Computed values

monoclinic Cd1 Cl6 V2 in C2/m was studied in rVV10 (remark: not the ground state), where its formation energy equals -1.3 eV/atom.
Within r²SCAN, hexagonal Ba1 P1 Pd1 in P6_3/mmc (remark: doubtful) is found to have a phonon-limited resistivity at 300 K of 33 μΩ cm.